Calculated properties

At the TASK on r2SCAN geometries level, ZnO in the P63mc structure containing 5.9×10²⁰ lanthanum impurities per cubic centimeter on 1.39% of the zinc lattice positions (non-SOC calculation, ordered array of neutral impurities, host at its undoped r2SCAN lattice constants) (remark: not checked against measurements) shows a mean energy of the La f level in the conduction band (above the valence band edge) of 5.50 eV, a bottom of the La f level in the conduction band (above the valence band edge) of 5.03 eV, a top of the La f level in the conduction band (above the valence band edge) of 5.92 eV, a filling of the La f level in the conduction band of 0.0 % and a share on La of the La f level in the conduction band of 79 %.